With PBEsol on r²SCAN geometries, we obtain for Sc diffusion by exchange with a vacancy in Zr in P63/mmc (substituting for Zr, as a complex with a vacant Zr site) (remark: the same calculation in r2SCAN missed its lab check on differences between solutes) a Q with thermal equilibrium vacancies of 2.78 eV and an extrinsic diffusion activation energy (fixed vacancy concentration) of 0.61 eV.

Calculations on oxygen interstitial defect in a-Ga-Zn-O, Ga/Zn = 2/1 (site whose charge-0 minimum is a peroxide ion, with neighbours Ga (1.96 Å), Zn (2.02 Å) for one O and Zn (1.98 Å), Ga (1.98 Å) for its partner O) with HISS (remark: a learned potential made the glass; not checked against measurements, and a related check on crystals missed; a single hole may be bound too weakly; one site in one model; includes a lasting rearrangement of the glass) yield an effective correlation energy U_eff of -1.38 eV.

With HSE06 on r²SCAN geometries, we obtain for an H atom (of a hydroxyl; nearest O at 0.963 and 2.45 Å; its O has Ga at 1.92 Å (which has 5 O), Zn at 2.04 Å (5 O)) at interstitial H (charge -1; as a hydroxyl; nearest metals Zn at 2.5 Å, Ga at 2.5 Å, Ga at 2.5 Å, Ga at 2.6 Å and Ga at 2.8 Å) in non-crystalline Ga-Zn oxide of metal composition Ga:Zn = 5:1 (remark: such values missed their lab check, which had only other elements; a learned potential made the glass; metals trap two of the electrons; includes a lasting rearrangement of the glass) a ²H QCC (C_Q) of 0.312 MHz and an asymmetry ηQ of the quadrupole coupling tensor of 0.04.

With transition-state theory on r²SCAN+rVV10, we obtain for the etch step (*Si)2(*SiH)SiF + HF(g) + H2O(g) → (*Si)(*SiH)SiF2 + *SiH + H2O(g) (HF breaking the Si-Si back bond, with H2O as the proton's relay; doped with P; P in place of a subsurface Si, two bonds from the site) on H-terminated Si(100)-(2×1) (one H per dimer atom) (1.18 nm² slab model) (remark: this method missed its lab check on barriers; a state is metallic, and so sensitive to the k-mesh; for very heavy doping, and the dopant's effect is uncertain by about 0.1 eV) a base-10 logarithm of the first-order rate constant in s⁻¹ for reaction of the adsorbed reactant at 25 °C of -5.6, a base-10 logarithm of the first-order rate constant in s⁻¹ for reaction of the adsorbed reactant at 250 °C of 1.9 and a base-10 logarithm of the first-order rate constant in s⁻¹ for reaction of the adsorbed reactant at 600 °C of 6.0.

With rev-vdW-DF2, we obtain for the reaction Cu(hfac)(vtms)(g) + 18/5 H2O(g) → Cu(s) + vtms(g) + 14/5 CO2(g) + 11/10 C2H2(g) + 6 HF(g) (hfac: hexafluoroacetylacetonate, vtms: vinyltrimethylsilane, SiC5H12) (remark: this method missed its lab check, putting depositions too far uphill) an electronic reaction energy ΔEr of 0.73 eV, a Gibbs free energy change at 200 °C for gaseous reactants and products each at 1 bar of -4.21 eV, a Gibbs free energy change at 300 °C for gaseous reactants and products each at 1 bar of -5.16 eV and a Gibbs free energy change at 400 °C for gaseous reactants and products each at 1 bar of -6.10 eV.

With optB86b-vdW on r²SCAN geometries, we obtain for Cd diffusion by exchange with a vacancy in NbN in P-6m2 (substituting for Nb, as a complex with a vacant Nb site) (remark: not checked against measurements; activation energies built on it missed their lab check) a migration barrier within the (001) plane of 3.06 eV, an Em (3D), upper bound of 3.57 eV and a highest saddle-point energy for solute jumps, relative to the most stable solute–vacancy pair of 1.34 eV.

Calculations on the reaction Si-O + H2S → Si-SH + H-O of one molecule with one Si-O bond in amorphous organosilicate dielectric (SiCOH) with a CH2 bridge fraction of 0.25 (model composition Si32C16O48H32) (scission of a representative 1.62 Å bond, with 4 O around the attacked silicon and 2 Si subtending 136° at the leaving oxygen) with PBE0-D3(BJ) on r²SCAN+rVV10 geometries (remark: the glass is a bond-switching model) yield a computed band gap Eg at Γ of the pristine host (no molecule present) of 7.17 eV, a computed Γ-point band gap of the supercell in the pre-reaction complex of 6.60 eV and a computed Γ-point band gap of the product supercell of 6.57 eV.

Calculations on the etch step *NiCl + *Cl → NiCl2(g) (the Ni is an adatom, and takes Cl from the terrace) on Ni(111) with 4.8 Cl per nm² on its terrace (0.83 nm² cell) with r²SCAN+rVV10 (remark: not checked against measurements; another form of the site takes a further ligand with no barrier) yield a ΔE_rxn before desorption of the products of -0.13 eV and a ΔE_reaction (product adsorbed, most stable form found) of -0.40 eV.